{"compound": "van der Waals bilayer of monolayer H-WTe₂ on polar monolayer CuInP₂S₆", "system": "√3×√3 on 1×1 cells, rotated by 30°, the polar layer strained to fit, the polar layer's dipole towards H-WTe2, which lies on its side with the Cu", "method": "rev-vdW-DF2", "remark": "not checked against measurements", "valence band offset (H-WTe2's edge minus the polar layer's) [eV]": 1.017, "valence band edge of H-WTe2 relative to the vacuum below the polar layer [eV]": -5.500, "conduction band offset (H-WTe2's edge minus the polar layer's) [eV]": 0.366, "conduction band edge of H-WTe2 relative to the vacuum below the polar layer [eV]": -4.366}
{"compound": "monolayer boron phosphide on a polar monolayer of α-In2Se3-type Ga2S3", "system": "2×2 on √3×√3 cells, rotated by 30°, the polar layer strained to fit, the polar layer's dipole towards boron phosphide, which lies on its fourfold side", "method": "HSE06 on r²SCAN+rVV10 geometries", "remark": "not checked against measurements", "valence band offset (boron phosphide's edge minus the polar layer's) [eV]": 0.596, "valence band edge of boron phosphide relative to the vacuum below the polar layer [eV]": -7.060, "conduction band offset (boron phosphide's edge minus the polar layer's) [eV]": -0.544, "conduction band edge of boron phosphide relative to the vacuum below the polar layer [eV]": -5.727}